DFT results

formula  case  method  frequency of the lowest Γ-point optical mode (negative values denote imaginary frequencies) [1/cm]
L12 ZrPt3  +0.75% (001) biaxial strain  EAM (force field)  65.93